When the zinc blende CuCl (110) surface (space group F$\bar{4}$3m) (top layer half a layer of CuCl, then CuCl, from the bulk band edges) is calculated with r²SCAN, the ionization potential is 5.15 eV. We ran r²SCAN on the hexagonal-diamond Ge (10$\bar{1}$0) surface (space group P6$_{3}$/mmc) (top layer Ge, then Ge) and found that its tensile surface stress averaged over directions is 0.1 N/m. When an antimony atom occupying a germanium lattice site in chalcopyrite BeGeN$_{2}$ (in equilibrium with the competing phases the host would decompose into) is calculated with r²SCAN with HSE06 band edges (remark: further charges may be stable), the formation energy with Fermi level in mid gap is 2.79 eV. We ran r²SCAN with HSE06 band edges on a promethium atom occupying a strontium lattice site in monoclinic Sr$_{2}$InTaO$_{6}$ (space group C2/m) and found that its zero phonon line (hole capture at charge 0) is 5.11 eV, its relaxation energy (hole capture at charge 0) is 0.99 eV, its mean phonon energy (hole capture at charge 0) is 80 meV, its lower bound on the Huang Rhys factor (hole capture at charge 0) is 12.3, its classical barrier to nonradiative capture (hole capture at charge 0) is 4.32 eV and its emission peak if radiative (hole capture at charge 0) is 4.13 eV.